DFT results

## (001) HfZr$_{2}$N$_{3}$ surface (Immm, #71), 14.4 Å thick film
PBE results
DOS near E$_{F}$ (about ±0.2 eV): 0.363 states/eV per atom

## (10-10) La$_{2}$Pd$_{4}$CdPb surface (P-3m1, #164), 12.1 Å thick film
PBEsol results
DOS near E$_{F}$ (about ±0.2 eV): 0.599 states/eV per atom

## (010) PdAuSn$_{8}$ surface (C222, #21), 17.7 Å thick film
r2SCAN results
DOS near E$_{F}$ (about ±0.2 eV): 0.424 states/eV per atom

## CsCl-type MgRh (Pm-3m), (110) surface, 11.0 Å film
LDA results
remark: doubtful
DOS near E$_{F}$ (about ±0.2 eV): 0.828 states/eV per atom

## (110) TiTaC surface (Imma, #74), 8.7 Å thick film
PBE results
DOS near E$_{F}$ (about ±0.2 eV): 0.631 states/eV per atom

## B19 WIr (Pmma, #51)
optB86b-vdW results
DOS near E$_{F}$ (about ±0.2 eV): 0.630 states/eV per atom
⟨v$_{F}$⟩: 5.402 10⁵ m/s

## HgIn (R-3m, #166)
PBE+D4 results
DOS near E$_{F}$ (about ±0.2 eV): 0.417 states/eV per atom
⟨v$_{F}$⟩: 12.04 10⁵ m/s

## (110) ScPdZnAl surface (F-43m, #216), 11.3 Å thick film
LDA results
DOS near E$_{F}$ (about ±0.2 eV): 0.536 states/eV per atom